{"compound": "amorphous InGaZnO4 cooled from the melt at 3 K/ps", "system": "Zn atom (neighbours O at 1.97, 2.00, 2.03 and 2.06 Å; nearest metal Zn at 2.78 Å), quenched structure 4, no defects", "method": "r2SCAN ΔSCF", "remark": "not checked against measurements; a learned potential made the glass", "Zn 2p core-level binding energy shift relative to the Zn average in the defect-free film [eV]": 0.30}
{"compound": "a-In–Ga–Zn–O with cation ratio In:Ga:Zn = 1:1:4", "system": "Zn atom (with a share of the trapped electrons; neighbours O at 1.96, 2.00 and 2.08 Å; nearest metal Zn at 2.58 Å; 5.12 Å from the defect) at interstitial H (charge -1; as a hydroxyl; nearest metals Zn at 2.5 Å, In at 2.5 Å, Zn at 2.6 Å, Zn at 2.6 Å and In at 2.7 Å)", "method": "r2SCAN ΔSCF", "remark": "not checked against measurements; a learned potential made the glass; it may ionize in a larger cell; metals trap two of the electrons, and in HSE06 such forms are almost never as stable as charge +1; includes a lasting rearrangement of the glass; without the cell's charged background, about 0.2 eV higher per unit of positive charge", "Zn 2p core-level binding energy shift relative to the Zn average in the defect-free film [eV]": -0.21}
{"compound": "a-In–Ga–Zn–O with cation ratio In:Ga:Zn = 5:1:6", "system": "Zn atom (neighbours O at 1.87, 1.97 and 2.03 Å; H at 1.63 Å; nearest metal Zn at 2.60 Å; 1.63 Å from the defect) at an O vacancy holding one H (charge -1; as H on metal; the missing O was bonded to 2 In and 2 Zn; nearest metals Zn at 2.0 Å, Zn at 2.1 Å, In at 2.1 Å, In at 2.3 Å and In at 3.7 Å)", "method": "LAK ΔSCF on r2SCAN geometries", "remark": "not checked against measurements; a learned potential made the glass; metals trap two of the electrons, and in HSE06 such forms are almost never as stable as charge +1; includes a lasting rearrangement of the glass; without the cell's charged background, about 0.2 eV higher per unit of positive charge", "Zn 2p core-level binding energy shift relative to the Zn average in the defect-free film [eV]": 0.11}
{"compound": "Al2O3 on In3GaZn2O8 (both amorphous)", "system": "Zn atom (bonded to 4 O at 1.93 to 2.03 Å; 2.4 Å from the defect's centre; 1.9 Å into the amorphous In3GaZn2O8 from the interface) at an O vacancy with added 2 H (charge +4; 2.0 Å into the amorphous In3GaZn2O8 from the interface) in a stack", "method": "HSE06 ΔSCF", "remark": "atoms' shifts narrowly missed their lab check; one small model of the interface; includes a wider rearrangement of the stack; the passivant doesn't stay bonded at the defect", "ΔBE (Zn 2p, same atom, with defect minus without) [eV]": 1.24}
{"compound": "a-In–Ga–Zn–O with cation ratio In:Ga:Zn = 2:1:1", "system": "Zn atom (neighbours O at 1.95, 2.00 and 2.01 Å; H at 1.65 Å; nearest metal Zn at 3.02 Å; 1.65 Å from the defect) at an O vacancy holding one H (charge -1; as H on metal; the missing O was bonded to 1 In, 1 Ga and 2 Zn; nearest metals In at 1.8 Å, Zn at 2.0 Å, Zn at 2.3 Å, Ga at 2.7 Å and Ga at 3.5 Å)", "method": "HSE06 ΔSCF on r2SCAN geometries", "remark": "not checked against measurements; a learned potential made the glass; it may ionize in a larger cell; metals trap two of the electrons, and in HSE06 such forms are almost never as stable as charge +1; without the cell's charged background, about 0.2 eV higher per unit of positive charge", "Zn 2p core-level binding energy shift relative to the Zn average in the defect-free film [eV]": 0.29}
{"compound": "amorphous GaZnO_x (Ga/Zn = 1/5)", "system": "metal with a share of the trapped electrons at interstitial H (charge -1; with two electrons trapped on metals)", "method": "r2SCAN ΔSCF", "remark": "not checked against measurements; a learned potential made the glass; without the cell's charged background, about 0.2 eV higher per unit of positive charge; some sites may ionize in a larger cell; most sites include a lasting rearrangement of the glass; most sites are probably less stable than at charge +1", "avg. ΔBE(Zn 2p) (12 Zn sites, vs. mean Zn BE of the defect-free film) [eV]": -0.14, "lowest Zn 2p binding energy shift among 12 Zn sites with respect to the Zn average in the defect-free film [eV]": -0.86, "highest Zn 2p core-level shift among 12 Zn sites, relative to the mean Zn 2p binding energy of the defect-free film [eV]": 0.24, "Zn 2p BE shift vs. the defect-free film's Zn mean (average of the 3 sites with 2 O as bonded neighbors) [eV]": 0.22, "Zn 2p BE shift vs. the defect-free film's Zn mean (average of the 9 sites with 3 O as bonded neighbors) [eV]": -0.26}
{"compound": "a-In–Ga–Zn–O with cation ratio In:Ga:Zn = 1:3:2", "system": "Zn atom (with a share of the trapped electrons; neighbours O at 1.92, 2.04 and 2.10 Å; nearest metal In at 2.52 Å; 4.68 Å from the defect) at an O vacancy holding one H (charge -1; as H on metal; the missing O was bonded to 1 In, 1 Ga and 2 Zn; nearest metals Ga at 1.5 Å, Zn at 1.9 Å, Zn at 2.6 Å, In at 2.7 Å and Ga at 3.6 Å)", "method": "LAK ΔSCF on r2SCAN geometries", "remark": "not checked against measurements; a learned potential made the glass; it may ionize in a larger cell; metals trap two of the electrons, and in HSE06 such forms are almost never as stable as charge +1; without the cell's charged background, about 0.2 eV higher per unit of positive charge", "Zn 2p core-level binding energy shift relative to the Zn average in the defect-free film [eV]": -0.44}
{"compound": "a-In–Ga–Zn–O with cation ratio In:Ga:Zn = 1:1:2", "system": "Zn atom (neighbours O at 1.87, 1.91 and 1.99 Å; H at 1.74 Å; nearest metal Ga at 2.98 Å; 1.74 Å from the defect) at an O vacancy holding two H (charge +2; as one H on metal and a hydroxyl; the missing O was bonded to 2 In and 2 Zn; nearest metals Zn at 1.8 Å, In at 2.1 Å, In at 2.4 Å, Zn at 3.0 Å and Ga at 3.4 Å)", "method": "LAK ΔSCF on r2SCAN geometries", "remark": "not checked against measurements; a learned potential made the glass; without the cell's charged background, about 0.2 eV higher per unit of positive charge", "Zn 2p core-level binding energy shift relative to the Zn average in the defect-free film [eV]": -0.04}
{"compound": "amorphous GaZnO_x (Ga/Zn = 5/1)", "system": "Zn atom (neighbours O at 1.88, 1.92, 1.97 and 2.00 Å; nearest metal Ga at 3.00 Å; 2.52 Å from the defect) at interstitial H (charge +1; as a hydroxyl; nearest metals Ga at 2.5 Å, Ga at 2.5 Å, Zn at 2.5 Å, Zn at 2.5 Å and Ga at 2.6 Å)", "method": "r2SCAN ΔSCF", "remark": "not checked against measurements; a learned potential made the glass; includes a lasting rearrangement of the glass; without the cell's charged background, about 0.2 eV higher per unit of positive charge", "Zn 2p core-level binding energy shift relative to the Zn average in the defect-free film [eV]": -0.55}
{"compound": "amorphous GaZnO_x (Ga/Zn = 1/2)", "system": "Zn atom (with a share of the trapped electrons; neighbours O at 2.00, 2.01 and 2.04 Å; nearest metal Ga at 2.36 Å; 4.55 Å from the defect) at interstitial H (charge -1; as a hydroxyl; nearest metals Ga at 2.3 Å, Ga at 2.5 Å, Ga at 2.6 Å, Zn at 3.1 Å and Zn at 3.1 Å)", "method": "LAK ΔSCF on r2SCAN geometries", "remark": "not checked against measurements; a learned potential made the glass; metals trap two of the electrons, and in HSE06 such forms are almost never as stable as charge +1; without the cell's charged background, about 0.2 eV higher per unit of positive charge", "Zn 2p core-level binding energy shift relative to the Zn average in the defect-free film [eV]": -0.42}
{"compound": "amorphous InZnO_x (In/Zn = 1/3)", "system": "Zn atom (neighbours O at 1.82, 1.84 and 1.96 Å; nearest metal Zn at 2.68 Å; 2.73 Å from the defect) at an O vacancy (charge +2; the missing O was bonded to 1 In and 3 Zn; nearest metals In at 2.1 Å, Zn at 2.3 Å, Zn at 2.7 Å, Zn at 3.1 Å and Zn at 3.2 Å)", "method": "r2SCAN ΔSCF", "remark": "not checked against measurements; a learned potential made the glass; without the cell's charged background, about 0.2 eV higher per unit of positive charge", "Zn 2p core-level binding energy shift relative to the Zn average in the defect-free film [eV]": 0.61}
{"compound": "a-In–Ga–Zn–O with cation ratio In:Ga:Zn = 5:1:3", "system": "Zn atom (neighbours O at 1.93, 1.95, 1.98 and 2.06 Å; nearest metal Zn at 2.88 Å), quenched structure 3, no defects", "method": "HSE06 ΔSCF on r2SCAN geometries", "remark": "not checked against measurements; a learned potential made the glass", "Zn 2p core-level binding energy shift relative to the Zn average in the defect-free film [eV]": -0.05}
{"compound": "a-In–Ga–Zn–O with cation ratio In:Ga:Zn = 1:3:6", "system": "Zn atom (with a share of the trapped electrons; neighbours O at 1.90, 1.95 and 2.03 Å; nearest metal Zn at 2.58 Å; 2.61 Å from the defect) at an O vacancy holding one H (charge -1; as H on metal; the missing O was bonded to 2 Ga and 2 Zn; nearest metals Ga at 1.8 Å, Ga at 2.2 Å, Zn at 2.4 Å, Zn at 2.6 Å and Zn at 2.9 Å)", "method": "HSE06 ΔSCF on r2SCAN geometries", "remark": "not checked against measurements; a learned potential made the glass; metals trap two of the electrons, and in HSE06 such forms are almost never as stable as charge +1; without the cell's charged background, about 0.2 eV higher per unit of positive charge", "Zn 2p core-level binding energy shift relative to the Zn average in the defect-free film [eV]": -0.17}
{"compound": "amorphous GaZnO_x (Ga/Zn = 1/1)", "system": "Zn atom (with a share of the trapped electrons; neighbours O at 1.87, 1.91 and 2.28 Å; nearest metal Ga at 2.51 Å; 1.9 Å from the defect) at an O vacancy holding one H (charge -1; as H on metal; the missing O was bonded to 2 Ga and 2 Zn; nearest metals Ga at 1.5 Å, Ga at 1.6 Å, Zn at 1.9 Å, Zn at 2.4 Å and Zn at 2.9 Å)", "method": "r2SCAN ΔSCF", "remark": "not checked against measurements; a learned potential made the glass; metals trap two of the electrons, and in HSE06 such forms are almost never as stable as charge +1; without the cell's charged background, about 0.2 eV higher per unit of positive charge", "Zn 2p core-level binding energy shift relative to the Zn average in the defect-free film [eV]": -0.19}
{"compound": "a-In–Ga–Zn–O with cation ratio In:Ga:Zn = 2:2:1", "system": "Zn atom (neighbours O at 1.92, 1.99, 2.00 and 2.01 Å; nearest metal Zn at 2.91 Å), quenched structure 7, no defects", "method": "LAK ΔSCF on r2SCAN geometries", "remark": "not checked against measurements; a learned potential made the glass", "Zn 2p core-level binding energy shift relative to the Zn average in the defect-free film [eV]": -0.44}
{"compound": "amorphous In-Ga-Zn oxide (In:Ga:Zn = 4:2:3)", "system": "Zn atom (neighbours O at 1.93, 1.97, 2.05 and 2.05 Å; nearest metal Ga at 3.16 Å; 2.48 Å from the defect) at interstitial H (charge +1; as a hydroxyl; nearest metals Zn at 2.4 Å, Zn at 2.5 Å, Zn at 2.6 Å, In at 2.8 Å and In at 3.6 Å)", "method": "LAK ΔSCF on r2SCAN geometries", "remark": "not checked against measurements; a learned potential made the glass; includes a lasting rearrangement of the glass; without the cell's charged background, about 0.2 eV higher per unit of positive charge", "Zn 2p core-level binding energy shift relative to the Zn average in the defect-free film [eV]": 0.22}
{"compound": "amorphous In-Zn oxide (In:Zn = 5:1)", "system": "Zn atom (neighbours O at 1.93, 1.95 and 1.95 Å; H at 1.71 Å; nearest metal In at 2.92 Å; 1.71 Å from the defect) at an O vacancy holding one H (charge +1; as H on metal; the missing O was bonded to 1 In and 2 Zn; nearest metals In at 1.8 Å, Zn at 2.1 Å, Zn at 2.7 Å, In at 3.6 Å and In at 3.6 Å)", "method": "HSE06 ΔSCF on r2SCAN geometries", "remark": "not checked against measurements; a learned potential made the glass; without the cell's charged background, about 0.2 eV higher per unit of positive charge", "Zn 2p core-level binding energy shift relative to the Zn average in the defect-free film [eV]": 0.48}
{"compound": "a-In–Ga–Zn–O with cation ratio In:Ga:Zn = 3:1:2", "system": "Zn atom (neighbours O at 1.87, 1.92, 2.02 and 2.05 Å; nearest metal In at 2.92 Å), quenched structure 6, no defects", "method": "LAK ΔSCF on r2SCAN geometries", "remark": "not checked against measurements; a learned potential made the glass", "Zn 2p core-level binding energy shift relative to the Zn average in the defect-free film [eV]": 0.29}
{"compound": "wurtzite ZnO", "space_group": "P63mc", "system": "As on Zn's site, charge +3, atom: Zn with 4 O at 1.92 to 2.24 Å, 3.4 Å from the defect", "method": "PBEsol ΔSCF on r2SCAN geometries", "remark": "such values missed their lab check, which had only other elements", "Zn 2p BE shift vs. pristine crystal [eV]": 1.44}
{"compound": "amorphous InZnO_x (In/Zn = 1/5)", "system": "metal atom (of those within 4 Å) whose 1s level changes most at interstitial H (charge +1)", "method": "HSE06 ΔSCF on r2SCAN geometries", "remark": "not checked against measurements; a learned potential made the glass; without the cell's charged background, about 0.2 eV higher per unit of positive charge; most sites include a lasting rearrangement of the glass", "avg. ΔBE(Zn 2p) (7 Zn sites, vs. mean Zn BE of the defect-free film) [eV]": 0.16, "lowest Zn 2p binding energy shift among 7 Zn sites with respect to the Zn average in the defect-free film [eV]": -0.10, "highest Zn 2p core-level shift among 7 Zn sites, relative to the mean Zn 2p binding energy of the defect-free film [eV]": 0.58}
{"compound": "HfO2 on InGa3Zn2O8 (both amorphous)", "system": "Zn atom (bonded to 4 O at 1.88 to 2.13 Å; 2.2 Å from the defect's centre; 4.3 Å into the amorphous InGa3Zn2O8 from the interface) at an O vacancy (charge +2; 2.5 Å into the amorphous InGa3Zn2O8 from the interface) in a stack", "method": "PBEsol ΔSCF on HSE06 geometries", "remark": "atoms' shifts narrowly missed their lab check; one small model of the interface; includes a wider rearrangement of the stack", "ΔBE (Zn 2p, same atom, with defect minus without) [eV]": 0.93, "Zn 2p ΔBE, initial-state part (with defect minus without, same atom) [eV]": 0.94, "final-state (screening) contribution to the Zn 2p binding energy shift relative to the same atom in the defect-free structure [eV]": -0.01}
{"compound": "amorphous In-Zn oxide (In:Zn = 1:2)", "system": "Zn atom (neighbours O at 1.89, 1.93 and 1.97 Å; nearest metal Zn at 2.81 Å; 2.72 Å from the defect) at an O vacancy (charge +2; the missing O was bonded to 1 In and 3 Zn; nearest metals Zn at 2.0 Å, Zn at 2.2 Å, In at 2.4 Å, Zn at 2.7 Å and Zn at 3.3 Å)", "method": "HSE06 ΔSCF on r2SCAN geometries", "remark": "not checked against measurements; a learned potential made the glass; includes a lasting rearrangement of the glass; without the cell's charged background, about 0.2 eV higher per unit of positive charge", "Zn 2p core-level binding energy shift relative to the Zn average in the defect-free film [eV]": 0.77}
{"compound": "Al2O3 on InGa3Zn2O8 (both amorphous)", "system": "Zn atom (bonded to 4 O at 1.89 to 2.19 Å; 2.9 Å from the defect's centre; 0.4 Å into the amorphous InGa3Zn2O8 from the interface) at an O vacancy with added 2 H (charge +4; 1.1 Å into the amorphous Al2O3 from the interface) in a stack", "method": "HSE06 ΔSCF", "remark": "atoms' shifts narrowly missed their lab check; one small model of the interface; includes a wider rearrangement of the stack; atoms move off their sites; the passivant doesn't stay bonded at the defect", "Zn 2p core-level shift with respect to the mean binding energy in the interior of a-InGa3Zn2O8 without the defect [eV]": 1.97}